Calculated properties

1. Ba2AuAs (space group R-3m): HSE06 formation energy from the elements -1.02 eV/atom
2. Ti-Al compound Ti₄Al₃ (space group P6/mmm): HSE06 (remark: without LO-TO splitting) highest optical phonon frequency at Γ 502 cm^-1